Au4Cu2Zn3 [C2/m], (010) surface, 3.8 Å film
functional: DFT (PBEsol)
remark: doubtful
density of states N(E) averaged over approximately EF ± 0.2 eV: 0.386 states/eV per atom

LaPt2PdSi2 [C2/m], Au substituting for Pt, 1 in 8
functional: MGGAC
density of states N(E) averaged over approximately EF ± 0.4 eV: 0.447 states/eV per atom

orthorhombic LaZr2NiN4 [#63], point defect Co(Ni), 1/4 substitution
functional: HSE03
net spin magnetisation per cell: 5.726 μB
maximum atom-resolved spin moment: 2.205 μB

trigonal Pd4SeS7 [#156]
functional: PET-OMat-S (machine-learned potential)
remark: doubtful: it includes the strain energy of another functional's geometry
mixing enthalpy with respect to P-3m1 PdSe2 and P-3m1 PdS2: 3.218 meV atom⁻¹